DFT results

formula & symmetry & system & functional & remark & result & experiment \\
\hline
NaMo2O4 & Fd-3m & - & LDA & not the ground state & electronic DOS in a window of about ±0.4 eV centered on the Fermi energy 0.742 states/eV per atom; spin polarization P close to the Fermi level 37.08 %; highest spin magnetic moment among all atomic sites 0.679 μB & - \\
Fe2CoPt & P-6m2 & - & GGA-PBE & - & total magnetic moment per atom 1.8 μB per atom & - \\
Mn3Ge & P63/mmc & - & GGA-PBEsol & - & highest spin magnetic moment among all atomic sites 1.518 μB & ordered moment = 2 μB (hexagonal, for Mn, neutron diffraction) \\
In2PSb & P-4m2 & - & GGA-PBE & without LO-TO splitting & highest phonon wavenumber at q = 0 (without LO–TO splitting) 265 1/cm & - \\
α-Zr & - & +1.5% biaxial strain in the (10-10) plane & EAM (force field) & - & wavenumber of the lowest-lying optical phonon at the Brillouin zone centre (negative if imaginary) 84.69 1/cm & - \\
Ca4EuNi5 & P21/m & - & PBE+U & - & total magnetic moment per atom 0.7 μB per atom & - \\
ordered Si0.5Ge0.5O2 & P21/c & - & HSE06@PBE & - & calculated min. direct gap 5.100 eV & - \\
B2 RhAl & Pm-3m & - & GGA-PBE & - & theoretical density 7.978 g/cm³; mean distance to the closest neighbouring atom 2.599 angstrom; lattice parameter a 3.001 angstrom; minimum pair distance r_min around Rh sites 2.599 angstrom & density = 8.1 g/cm³ (X-ray), a = 2.98 Å (CsCl type) \\
KVSO6 & P212121 & - & LDA & - & longest center-to-vertex distance in the V coordination polyhedron 1.784 angstrom & - \\
CGeSi4 & P3m1 & - & RPBE & - & formation enthalpy 0.4 eV per atom & - \\
ordered PbS0.2Te0.8 & I4/mmm & -1.5% uniaxial strain along [100] & GGA-PBE & - & calculated E_g 0.3 eV & - \\
W2Re & Fmmm & +1% biaxial strain in the (001) plane & GGA-PBEsol & - & cell volume per atom 16 Å³ per atom & - \\